First-principles data

* Sc4O5 (space group I4/m), (001) surface, 4.3 Å slab: DFT (PBEsol) theoretical bandgap 0.0 eV
* Zn2AgPd (space group Fm-3m), (110) surface, 10.8 Å slab: HSE06 hybrid DFT theoretical bandgap 0.0 eV
* Au5Ba2Ge3 (space group P-4m2), neutral Au vacancy defect (Vac_Au) (site 3 of 4), 30-atom supercell: HSE12s density of states N(E) averaged over approximately E_F ± 0.4 eV 0.331 states/eV per atom
* Cs2GeAs2 (space group Ibam), neutral Cs vacancy defect (Vac_Cs), 30-atom supercell: HSE06 hybrid DFT (remark: doubtful: the moment doesn't fit the electron count, so bands are partly filled on this k-mesh) theoretical width of the largest electronic gap close to E_F 1.464 eV, theoretical ε(lowest unoccupied) − ε(highest occupied) 0.000 eV, net spin magnetic moment per cell 0.500 μ_B, largest atomic spin magnetic moment 0.083 μ_B
* SnV2 (space group I4/mmm), (101) surface, 12.1 Å slab: HSE06 hybrid DFT work function φ 3.4 eV
* BaPt4In6 (space group I-42m): optB88-vdW (remark: doubtful: it includes the strain energy of another functional's geometry) E_f -0.5 eV/atom
* BiSnCu (space group F-43m), neutral Bi antisite on the Cu site (Bi_Cu), vs. pure elements, 24 atoms/cell: r2SCAN meta-GGA formation enthalpy 1.5 eV
* Pt2NiZr5 (space group P-4m2): SevenNet-0 (machine-learned potential) Γ-point frequency of the computational cell's topmost phonon branch 219.0 1/cm
* PdYMg2 (space group Cmcm), Pt replacing Pd (Pt_Pd), 1 of 6 replaced: HSE06 hybrid DFT substitution energy E_sub -0.7 eV
* β-Al2TiO5 (space group Cmcm): r2SCAN meta-GGA theoretical bandgap 3.5 eV
* Nb2CN (space group P63/mmc), (11-20) surface, 7.8 Å film: MS-PBEl (remark: doubtful: it includes the strain energy of another functional's geometry) surface energy γ 2.4 J m⁻²
* CdPb5Se6 (space group C2/m): MACE-MPA-0 (machine-learned potential) volume 29 Å³ per atom
* AgNiCaGe (space group P4/nmm), (101) surface, 11.0 Å slab: DFT (PBEsol) work function φ 3.4 eV
* Au2Pt (space group I4/mmm), neutral Au self-interstitial (Au_i), 27-atom supercell: r2SCAN meta-GGA (remark: doubtful) density of states N(E) averaged over approximately E_F ± 0.4 eV 0.524 states/eV per atom
* Al2PdPt2Zr3Mg (space group Amm2), (010) surface, 6.2 Å slab: DFT (PBEsol) (remark: doubtful) density of states N(E) averaged over approximately E_F ± 0.2 eV 1.085 states/eV per atom
* PbS (space group P63/mmc), (11-20) surface, 8.1 Å film: revTPSS E_vac − E_CBM 3.4 eV [experiment: PbS (Fm-3m): electron affinity = 4.6 eV (300 K)]
* Al2Pt3Sc (space group P6_3/mmc), neutral Sc antisite on the Al site (Sc_Al), 48-atom supercell: HSE06 hybrid DFT density of states N(E) averaged over approximately E_F ± 0.4 eV 0.197 states/eV per atom
* Mo3Ti (space group Fm-3m): WC density of states N(E) averaged over approximately E_F ± 0.4 eV 0.827 states/eV per atom
* CdHg2S3 (space group Imm2), (100) surface, 10.4 Å film: r2SCAN meta-GGA E_vac − E_CBM 4.8 eV
* Al2Y6C, film, in (111) orientation,, thickness t ≈ 11 Å (ordered-cell indices), In substitution at the outermost Al sites: HSE06 hybrid DFT theoretical bandgap 0.0 eV
* NbBiBa2O6 (space group C2/m), (010) surface, 6.0 Å slab: DFT-LDA E_vac − E_VBM 5.3 eV
* VMoAs4 (space group Cm), (010) surface, 6.5 Å film: BEEF-vdW density of states N(E) averaged over approximately E_F ± 0.2 eV 0.450 states/eV per atom
* InSbSSe2 (space group P3m1): PET-OMat-S+D3(BJ) (machine-learned potential) elastic stiffness c44 10.72 GPa, ν_H 0.328
* SrBi2ZrO6 (space group R3): TASK (remark: doubtful) hole effective mass (harmonic mean over directions) 3.901 m_0